CdSe [P63mc], cleavage on the (10-10) plane, wurtzite structure, cut between atomic planes 2.50 Å apart, with Cd and Se outermost on both sides / r2SCAN (remark: on a k-mesh that may miss the band edges) / calculated Eg (rigid opening δ = 1.05 Å) 0.89 eV / calculated Eg (rigid opening δ = 1.4 Å) 0.84 eV / calculated Eg (rigid opening δ = 1.9 Å) 0.81 eV / calculated Eg (rigid opening δ = 2.6 Å) 0.81 eV / calculated Eg (rigid opening δ = 3.6 Å) 0.84 eV
ScN (scandium(III) nitride) [No. 225], tensile axis ∥ [110], all other σij = 0 / HSE06 on r2SCAN geometries (remark: past the first instability in r2SCAN; on a coarse k-mesh that may miss the band edges) / Eg at σ_max(r2SCAN) 0.16 eV
HfSe₂ (hafnium(IV) selenide) [No. 164], brittle cleavage parallel to the (101̄0) crystallographic plane, 1T, interplanar spacing at the cut 1.08 Å, Se outermost on both halves / r2SCAN+rVV10 (remark: on a k-mesh that may miss the band edges) / calculated Eg (rigid opening δ = 1.05 Å) 0.80 eV / calculated Eg (rigid opening δ = 1.4 Å) 0.81 eV / calculated Eg (rigid opening δ = 1.9 Å) 0.82 eV / calculated Eg (rigid opening δ = 2.6 Å) 0.83 eV / calculated Eg (rigid opening δ = 3.6 Å) 0.84 eV
AlSb (aluminium antimonide) [No. 216], under (111)[11̄0] shear, all other stress components relaxed / HSE06 on r2SCAN geometries (remark: on a coarse k-mesh that may miss the band edges) / Eg at σ_max(r2SCAN) 0.00 eV
PbTe [Fm-3m], cleavage on the (111) plane, cut between atomic planes 1.89 Å apart, with Te outermost on one side and Pb on the other / r2SCAN (remark: on a k-mesh that may miss the band edges) / calculated Eg (rigid opening δ = 0.15 Å) 1.06 eV / calculated Eg (rigid opening δ = 0.3 Å) 1.02 eV / calculated Eg (rigid opening δ = 0.45 Å) 0.96 eV / calculated Eg (rigid opening δ = 0.6 Å) 0.89 eV / calculated Eg (rigid opening δ = 0.8 Å) 0.75 eV / calculated Eg (rigid opening δ = 0.97 Å) 0.55 eV
InP (indium monophosphide) [No. 216], ordered N-for-P substitution (1 per 8 P sites), In₈P₇N (F4̄3m), uncharged cell, stretched in the [111] direction with all other strains free to relax / HSE06 on r2SCAN geometries (remark: on a coarse k-mesh that may miss the band edges) / E_LUMO − E_HOMO at the r²SCAN σ_max (0 in case of carrier doping by the impurity) 0.00 eV
BeTe (beryllium telluride) [No. 216], tensile axis ∥ [111], all other σij = 0 / HSE06 on r2SCAN geometries (remark: on a coarse k-mesh that may miss the band edges) / Eg at σ_max(r2SCAN) 2.61 eV
CaO (calcia) [No. 225], tensile axis ∥ [111], all other σij = 0 / HSE06 on r2SCAN geometries (remark: past the first instability in r2SCAN; on a coarse k-mesh that may miss the band edges) / Eg at σ_max(r2SCAN) 1.20 eV
InAs [F-43m], under a constant hydrostatic pressure of 4 GPa, in shear on (111) along [11-2], other stresses relaxed, stress and strain counted from the hydrostatic state / HSE06 on r2SCAN geometries (remark: on a coarse k-mesh that may miss the band edges) / Eg at σ_max(r2SCAN) 0.22 eV
Si2N2O [Cmc21], sinoite structure, axes c < b < a, in shear on (001) along [110], other stresses relaxed / r2SCAN (remark: on a coarse k-mesh that may miss the band edges) / Eg at σ_max(r2SCAN) 4.36 eV
SrF₂ (strontium difluoride) [No. 225], cubic fluorite phase, [110] tensile loading, zero lateral and shear stresses / r2SCAN (remark: past the first instability in r2SCAN; on a coarse k-mesh that may miss the band edges) / Eg at σ_max(r2SCAN) 6.50 eV
CaF₂ (calcium difluoride) [No. 225], brittle cleavage parallel to the (100) crystallographic plane, fluorite-type structure, symmetric cut through a split atomic plane, F-terminated on both sides / r2SCAN (remark: this cut was chosen for its relaxed work, and a flat one may break fewer bonds; on a k-mesh that may miss the band edges) / calculated Eg (rigid opening δ = 0.15 Å) 7.70 eV / calculated Eg (rigid opening δ = 0.3 Å) 7.28 eV / calculated Eg (rigid opening δ = 0.45 Å) 6.91 eV / calculated Eg (rigid opening δ = 0.6 Å) 6.57 eV / calculated Eg (rigid opening δ = 0.8 Å) 6.21 eV / calculated Eg (rigid opening δ = 1.05 Å) 5.90 eV
TiO₂ (titanium(IV) oxide) [No. 136], rutile-type lattice, shear plane (110), shear direction [001], with relaxation of all other stresses / HSE06 on r2SCAN geometries (remark: past the first instability in r2SCAN; on a coarse k-mesh that may miss the band edges) / Eg at σ_max(r2SCAN) 2.92 eV
AlN (aluminium nitride) [No. 216], brittle cleavage parallel to the (111) crystallographic plane, fracture surfaces ending in Al and N layers respectively, originally 1.89 Å apart / r2SCAN (remark: on a k-mesh that may miss the band edges) / calculated Eg (rigid opening δ = 1.4 Å) 0.16 eV / calculated Eg (rigid opening δ = 1.9 Å) 0.00 eV / calculated Eg (rigid opening δ = 2.6 Å) 0.00 eV / calculated Eg (rigid opening δ = 3.6 Å) 0.00 eV
Si [P63/mmc], hexagonal-diamond structure, in tension along [2-1-10], other stresses relaxed / r2SCAN (remark: on a coarse k-mesh that may miss the band edges) / Eg at σ_max(r2SCAN) 0.00 eV
Ge (germanium) [No. 227], ordered Be-for-Ge substitution (1 per 16 Ge sites), Ge₁₅Be (R3m), uncharged cell, stretched in the [111] direction with all other strains free to relax / HSE06 on r2SCAN geometries (remark: on a coarse k-mesh that may miss the band edges) / E_LUMO − E_HOMO at the r²SCAN σ_max (0 in case of carrier doping by the impurity) 0.00 eV